Simulation summary

| Compound | Space group | System | Method | Result |
|---|---|---|---|---|
| Sr6PtBi2 | P-62m | (10-10) surface, 15.2 Å film | r²SCAN | mean nearest-neighbour distance 3.285 Å; vertical distance between the film's topmost and bottommost nuclei 14.10 Å; shortest nearest-neighbor distance 3.140 Å |
| (1 1 0) monoclinic B1 Ca1 Ir1 surface | C2/m, #12 | slab thickness = 10.9 Å | r²SCAN | mean nearest-neighbour distance 2.302 Å; vertical distance between the film's topmost and bottommost nuclei 9.266 Å; shortest nearest-neighbor distance 1.947 Å |
| Ti4Nb3 | I4/mmm | (001) surface, 11.1 Å film | r²SCAN | mean nearest-neighbour distance 2.768 Å; vertical distance between the film's topmost and bottommost nuclei 9.235 Å; shortest nearest-neighbor distance 2.716 Å |
| RuPt3 | - | (110) film, about 10 Å thick ({100} on the underlying cubic axes), with Au for the outermost Pt | GGA-PBEsol | mean nearest-neighbour distance 2.668 Å; thickness d from the bottommost to the topmost atom 8.003 Å; d_NN between a substituted site and the rest of the film 2.723 Å |
| (0 1 0) monoclinic Cd2 I1 P3 surface | C2/c, #15 | slab thickness = 13.9 Å | HSE06 | mean nearest-neighbour distance 2.450 Å; vertical distance between the film's topmost and bottommost nuclei 13.39 Å; shortest nearest-neighbor distance 2.163 Å |
| (1 0 0) tetragonal Cr1 N5 Nb4 surface | I4/m, #87 | slab thickness = 10.3 Å | r²SCAN | mean nearest-neighbour distance 2.078 Å; vertical distance between the film's topmost and bottommost nuclei 9.711 Å; shortest nearest-neighbor distance 1.991 Å |
| (0 0 1) monoclinic Ag1 B1 O2 surface | C2/c, #15 | slab thickness = 5.7 Å | HSE06 | mean nearest-neighbour distance 1.560 Å; vertical distance between the film's topmost and bottommost nuclei 5.102 Å; shortest nearest-neighbor distance 1.287 Å |
| MgHfBi | - | (100) film, about 11 Å thick ({110} on the underlying tetragonal axes), with Hg for the outermost Mg | GGA-PBEsol | mean nearest-neighbour distance 2.973 Å; thickness d from the bottommost to the topmost atom 9.176 Å; d_NN between a substituted site and the rest of the film 3.018 Å |
| (1 0 1) tetragonal ordered Mg2In2.5Ga0.5 surface | P4/mmm, #123 | slab thickness = 12.8 Å | r²SCAN | mean nearest-neighbour distance 3.000 Å; vertical distance between the film's topmost and bottommost nuclei 12.39 Å; shortest nearest-neighbor distance 2.591 Å |
| monoclinic ordered W0.5Mo0.5STe | Pm, #6 | two-dimensional structure, 2-layer-thick film | r2SCAN+D3(BJ) | mean nearest-neighbour distance 2.513 Å; thickness d from the bottommost to the topmost atom 10.06 Å; average interlayer spacing 6.696 Å |
| (0001) rhombohedral Al4 Ir3 surface | R-3m, #166 | slab thickness = 13.5 Å | r²SCAN | mean nearest-neighbour distance 2.508 Å; vertical distance between the film's topmost and bottommost nuclei 11.71 Å; shortest nearest-neighbor distance 2.481 Å |
| Hf1 Pd3 | - | thin film exposing the (0001) face, around 12 angstroms thick, outermost palladium swapped out for platinum | GGA-PBEsol | mean nearest-neighbour distance 2.735 Å; thickness d from the bottommost to the topmost atom 9.162 Å; d_NN between a substituted site and the rest of the film 2.707 Å |